Calculated properties

GdI6KRb2 (C2) by r²SCAN+rVV10 => energy of formation -1.63 eV/atom
Ba6Ca3Sr2 (C2/m) by r²SCAN => energy of formation 0.05 eV/atom